HSE06+rVV10 on r2SCAN+rVV10 geometries run on lone Al atom on a substrate-free pristine 1T-PtSe₂ single layer (remark: not checked against measurements; may not be converged; a trap on the path costs more to leave; this method shows no barrier at that structure) finished: E_b for penetration through the sheet, from the landing site = -0.12 eV
rev-vdW-DF2 on r2SCAN+rVV10 geometries run on GaS monolayer, free-standing, with one top-side S point vacancy and one Fe atom (remark: not checked against measurements; a trap on the path costs more to leave; from below, a trap on the path costs more to leave; leaving the opening costs more) finished: crossing barrier from the upper face to the lower face, with the landed adatom as initial state = 1.31 eV, permeation barrier through the sheet from the lower side, relative to the adsorption site where the atom lands = 0.39 eV
rev-vdW-DF2 on r2SCAN+rVV10 geometries run on single Ag atom on suspended graphene with one C vacancy and N substituted at all 3 rim sites (remark: not checked against measurements) finished: E_b for penetration through the sheet, from the landing site = 4.27 eV
r2SCAN+rVV10 run on single Li atom on free-standing 1H-MoS₂ monolayer with a double O_S substitution at one S column (remark: not checked against measurements; assumes that the spin changes freely) finished: E_b for penetration through the sheet, from the landing site = 5.42 eV
RPBE-D3(0) on r2SCAN+rVV10 geometries run on single Cl atom on freestanding pristine hexagonal 2L-SiO₂ (remark: r2SCAN+rVV10 missed the one such barrier measured; the atom probably desorbs more easily than it passes; partly strain, at r2SCAN+rVV10's lattice constant) finished: ΔE‡ for passage through the sheet (from the landing site) = 0.95 eV, barrier to pass through the sheet from its deepest site = 0.93 eV
r2SCAN+rVV10 run on one Ni adatom on free-standing monolayer 1H-MoS₂ with one Mo replaced by Re (remark: not checked against measurements) finished: E_b for penetration through the sheet, from the landing site = 2.95 eV
r2SCAN+rVV10 run on one Sr atom on defect-free freestanding single-layer 1H-MoS₂ (remark: not checked against measurements; assumes that the spin changes freely) finished: E_b for penetration through the sheet, from the landing site = 7.85 eV
rev-vdW-DF2 on r2SCAN+rVV10 geometries run on one bismuth atom on an unsupported 1H-MoS₂ monolayer with two neighbouring sulfur vacancies on the upper side (remark: not checked against measurements) finished: crossing barrier from the upper face to the lower face, with the landed adatom as initial state = 6.60 eV, permeation barrier through the sheet from the lower side, relative to the adsorption site where the atom lands = 4.18 eV